| compound | space group | observed | method | remark | bulk modulus B0 [GPa] |
|---|---|---|---|---|---|
| CaPbTi2O5S | Amm2, no. 38 | - | SevenNet-0 (machine-learned potential) | doubtful: the cell is unstable against strain in DFT | 82 |
| Ge5STe4 | Cm | - | PBEsol | - | 45 |
| diamond cubic Si | - | bulk modulus = 97.7 GPa (diamond, 0 K) | rSCAN | - | 97 |
| Sc2InAlN4 | C2/m, no. 12 | - | PBE | - | 193 |